DFT results

cubic NaLi15O8 (F-43m), ion: Li, by: vacancy, directions: 3 by a search for hops corrected in HSE06 (with a learned potential, which alone relaxed some or all structures) -> Em(V_Li) for 3D percolation (HSE06) 0.51 eV